First-principles data

When thermal ALD cycle RuH2(PF3)4/purge/HI/purge/H2/purge for Ru growth on Ru(0001) (doses: 10 Pa for 2 s then 100 Pa for 10 s then 100 Pa for 10 s, with 5 s purges) is calculated with a mean-field microkinetic model on r2SCAN+rVV10//rev-vdW-DF2 (worse than guessing on published processes) (remark: this model missed its lab check; unlimited, CVD-like growth from an endless supply of gas), the net Ru gain per ALD cycle at a substrate temperature of 100 °C is 0.16 atoms/nm² and the net Ru gain per ALD cycle at a substrate temperature of 200 °C is 0.15 atoms/nm².